DFT results

[r2SCAN+rVV10] initially bare GaN(10-10), after replacing 2 N by 3 O at 1.0 places per nm², 0.99 nm² cell: valence band edge of the top half of the slab, referenced to the vacuum level = -6.22 eV, conduction band edge of the slab's upper half on the absolute (vacuum) scale = -4.40 eV
[r2SCAN+rVV10] HF-covered fluorinated anatase TiO2(001) (4.7 terminal F and 4.7 adsorbed HF per nm²), 1.28 nm² cell (remark: a rebuilt layer, which a real surface needn't reach): valence band edge of the top half of the slab, referenced to the vacuum level = -8.09 eV, conduction band edge of the slab's upper half on the absolute (vacuum) scale = -5.39 eV
[HSE06//r2SCAN+rVV10] Ge(100)-(2×1), with one Cl on each dimer atom, after adsorbing 18.8 O per nm², 1.28 nm² cell (remark: a rebuilt layer, which a real surface needn't reach; r2SCAN+rVV10 missed its lab check on level shifts): valence band edge of the top half of the slab, referenced to the vacuum level = -6.44 eV, conduction band edge of the slab's upper half on the absolute (vacuum) scale = -4.45 eV
[HSE06//r2SCAN+rVV10] originally bare (010) face of alpha-MoO3 after uptake of 5.4 HCl molecules per square nanometer, 1.29 nm² cell (remark: a rebuilt layer, which a real surface needn't reach; the slab may be too thin): valence band edge of the top half of the slab, referenced to the vacuum level = -9.06 eV, conduction band edge of the slab's upper half on the absolute (vacuum) scale = -6.27 eV
[HSE06//r2SCAN+rVV10] hexagonal 4H-SiC(11-20), initially bare, with O adsorbed at 22.4 per nm², 1.07 nm² cell (remark: a lower structure may exist; a rebuilt layer, which a real surface needn't reach; r2SCAN+rVV10 missed its lab check on level shifts): valence band edge of the top half of the slab, referenced to the vacuum level = -7.86 eV, conduction band edge of the slab's upper half on the absolute (vacuum) scale = -4.36 eV
[HSE06//r2SCAN+rVV10] SrO-terminated tetragonal SrTiO3 (001), originally clean, after adsorbing 14.9 HCl per square nanometre, 1.21 nm² cell (remark: a lower structure may exist; a rebuilt layer, which a real surface needn't reach): valence band edge of the top half of the slab, referenced to the vacuum level = -8.17 eV, conduction band edge of the slab's upper half on the absolute (vacuum) scale = -4.83 eV
[HSE06//r2SCAN+rVV10] (0001) surface of β-Si3N4 bearing 6.0 OH and 6.0 NH per nm², after 2.0 OH per nm² were replaced by Br, 1.50 nm² cell (remark: the starting surface has a lower form): valence band edge of the top half of the slab, referenced to the vacuum level = -7.22 eV, conduction band edge of the slab's upper half on the absolute (vacuum) scale = -1.23 eV
[r2SCAN+rVV10] reconstructed alpha-cristobalite SiO2(101) slab with NH2, 3.7 NH2 per nm² swapped for F, 1.63 nm² cell (remark: the surface is metastable, as it has a lower form): valence band edge of the top half of the slab, referenced to the vacuum level = -7.21 eV, conduction band edge of the slab's upper half on the absolute (vacuum) scale = -1.71 eV
[r2SCAN+rVV10] rearranged F-containing amorphous HfO2 after replacement of 1.7 O/nm² with 2 F each, 1.20 nm² cell (remark: a rebuilt layer, which a real surface needn't reach; one patch of a glass that a learned potential made): valence band edge of the top half of the slab, referenced to the vacuum level = -7.78 eV, conduction band edge of the slab's upper half on the absolute (vacuum) scale = -3.21 eV
[r2SCAN+rVV10] initially bare wurtzite ZnO(10-10), after adsorbing 4.5 H per nm², 1.34 nm² cell: valence band edge of the top half of the slab, referenced to the vacuum level = -6.54 eV, conduction band edge of the slab's upper half on the absolute (vacuum) scale = -4.89 eV
[HSE06//r2SCAN+rVV10] clean In0.5Ga0.5As(110) surface after uptake of 16.5 Cl atoms/nm², 1.46 nm² cell (remark: a rebuilt layer, which a real surface needn't reach; r2SCAN+rVV10 missed its lab check on level shifts; the alloy is an ordered stand-in): valence band edge of the top half of the slab, referenced to the vacuum level = -7.63 eV, conduction band edge of the slab's upper half on the absolute (vacuum) scale = -5.91 eV
[r2SCAN+rVV10] a rearranged form of bare monoclinic ZrO2(001), after replacing 2.8 O per nm² by 2 Br each, 1.07 nm² cell (remark: a rebuilt layer, which a real surface needn't reach): valence band edge of the top half of the slab, referenced to the vacuum level = -7.53 eV, conduction band edge of the slab's upper half on the absolute (vacuum) scale = -3.98 eV
[r2SCAN+rVV10] fluorinated MgO(111), 13.1/nm² bridging F, 6.6/nm² adsorbed HF, 0.92 nm² cell (remark: a rebuilt layer, which a real surface needn't reach): valence band edge of the top half of the slab, referenced to the vacuum level = -7.59 eV, conduction band edge of the slab's upper half on the absolute (vacuum) scale = -1.99 eV
[r2SCAN+rVV10] initially bare Si0.5Ge0.5(100), with buckled dimers (p(2×2)), after adsorbing 1.6 H per nm², 1.23 nm² cell (remark: one random arrangement of the alloy; this method missed its lab check on level shifts): valence band edge of the top half of the slab, referenced to the vacuum level = -5.18 eV, conduction band edge of the slab's upper half on the absolute (vacuum) scale = -4.66 eV
[HSE06//r2SCAN+rVV10] initially unpassivated silicon (111), 2×2 adatom model with rest atoms, after adsorbing 10.4 fluorine atoms per nm², 1.53 nm² cell (remark: a rebuilt layer, which a real surface needn't reach; r2SCAN+rVV10 missed its lab check on level shifts): valence band edge of the top half of the slab, referenced to the vacuum level = -6.99 eV, conduction band edge of the slab's upper half on the absolute (vacuum) scale = -5.38 eV
[HSE06//r2SCAN+rVV10] initially clean monoclinic WO3(001) with 0.9 HF per nm² adsorbed, 1.08 nm² cell: valence band edge of the top half of the slab, referenced to the vacuum level = -8.97 eV, conduction band edge of the slab's upper half on the absolute (vacuum) scale = -6.53 eV